Crystal & System & Method & Nearest nonbonded approach of adsorbate C to surface H [Å] \\
\hline
acetylacetone (enol) adsorbed on Ge(111), with one H on each top Ge atom & coverage 0.80 per nm², intact & r2SCAN+rVV10 & 2.72 \\